rhombohedral Zr2Hf2Y3CsN8 in R-3m | r2SCAN+rVV10 | share of the equilibrium shape on its main form of face: 73 % | sphericity of the equilibrium shape: 0.58 | formation energy of a 5 nm particle: -1.724 eV per atom
monoclinic ReBa2CsO6 in P2_1/c | r²SCAN | share of the equilibrium shape on its main form of face: 33 % | flatness of the equilibrium shape: 1.1 | elongation of the equilibrium shape: 1.08
trigonal Ti3Hf2KC4O2 in P-3m1 | r²SCAN | share of the equilibrium shape on its main form of face: 53 % | elongation of the equilibrium shape: 1 | sphericity of the equilibrium shape: 0.70 | formation energy of a 5 nm particle: -1.490 eV per atom
hexagonal Ni3Cs2BC13Te4 in P-6 | r²SCAN | share of the equilibrium shape on its main form of face: 86 % | flatness of the equilibrium shape: 14.96 | elongation of the equilibrium shape: 1 | sphericity of the equilibrium shape: 0.36